First-principles data

compound  symmetry  system  theory  average electron effective mass [m_e]
TeO₃  C2/m, no. 12  two-dimensional crystal, thickness of 3 layers  r²SCAN+D3(BJ)  0.43